Within DFT-r2SCAN, a (11-20)-oriented surface of rhombohedral AlZn3 (space group R-3m) (5.6 Å film) is found to have an electron work function of 4.3 eV.
Si substituting for Ga (site 2 of 3) in Sr2AgGa4Ge3 (space group C222) (1 in 12) was studied in DFT (LDA), where its electronic density of states near the Fermi level (within about 0.4 eV) equals 0.335 states/eV per atom.
Within DFT-PBEsol, tetragonal CIn2Ti4 (space group I41/amd) is found to have a lowest Γ-point phonon frequency excluding acoustic modes (imaginary reported as negative) of 75.77 cm^-1.
tetragonal Al2NbRhRu2 (space group P4mm) was studied in GAM, where its electronic density of states near the Fermi level (within about 0.2 eV) equals 0.494 states/eV per atom.